Computed values

According to r2SCAN+SOC, the (100) surface of TiTa2Nb2 (C2/m) (6.7 Å film) has a density of states within about 0.2 eV of the Fermi energy of 1.275 states/eV per atom.